Computed values

Compound & Space group & Functional & B$_{0}$ [GPa] & experiment \\
\hline
BaScAg$_{2}$Sb$_{4}$ & P4mm & PET-OMAD-S (machine-learned potential) & 55 & - \\
Cs$_{4}$HgP$_{2}$ & R$\bar{3}$m & PET-OMAD-S (machine-learned potential) & 15 & - \\
rutile zinc fluoride & - & GGA-PBEsol & 110 & bulk modulus = 105.15 GPa (rutile, 296 K, adiabatic, Hill average from single-crystal elastic constants, ultrasonic pulse) \\
rock-salt barium telluride & Fm$\bar{3}$m & DFT-LDA & 35 & bulk modulus = 29.4 GPa (high-pressure x-ray diffraction) \\